formula; symmetry; functional; remark; result
hexagonal potassium lithium copper telluride (K₂LiCuTe₂); P-6m2; r²SCAN+rVV10; -; V/N 29 A^3/atom
tetragonal radium chromium oxide (RaCrO₄); I4₁/amd; r²SCAN+U; -; ΔHf -2.4 eV per atom
tetragonal Cs-Mg-In-Bi compound CsMgInBi₂; I-4m2; r²SCAN+rVV10; -; calculated band-gap energy 0.0 eV
hexagonal magnesium cobalt silicide (MgCo₆Si₆); P6/mmm; DFT-PBE; -; "calculated density 5.85 g/cm^3; E_hull (compound itself excluded from the hull) 98 meV/atom; atomisation energy per atom 5.00 eV per atom; N(EF) 0.39 per eV per atom"
trigonal lithium thallium scandium fluoride (LiTl₂ScF₆); P-3m1; DFT (r2SCAN); -; ΔHf -3.1 eV per atom
orthorhombic FeH₂MnO₄; Fdd2; DFT (r2SCAN); -; calculated band-gap energy 1.1 eV
triclinic AsP₂SbSe₆; P1; vdW-DF-cx; -; V/N 25 A^3/atom
cubic hafnium iron boride (Hf₈Fe₄B); Fd-3m; DFT (r2SCAN); -; ΔHf -0.1 eV per atom
tetragonal cesium manganese iron arsenide (Cs₂MnFeAs₂); P-4m2; r²SCAN+rVV10; the magnetic order is undecided; "largest atomic magnetic moment 3.90 Bohr magnetons; magnetisation μ0M 0.00 T; absolute spin polarisation at the Fermi level 0.0 %; energy gain of the FM state over the most stable alternative spin configuration -248 meV per magnetic atom"
monoclinic bismuth(I) bromide; C2/m; vdW-DF-cx; -; V/N 34 A^3/atom
orthorhombic zirconium nickel boride (ZrNiB₂); Pnma; DFT-PBE; -; "calculated density 6.77 g/cm^3; E_hull (compound itself excluded from the hull) 75 meV/atom; atomisation energy per atom 6.60 eV per atom; N(EF) 0.49 per eV per atom"
orthorhombic AsCd₂I₃Zn; Amm2; DFT (r2SCAN); -; V/N 35 A^3/atom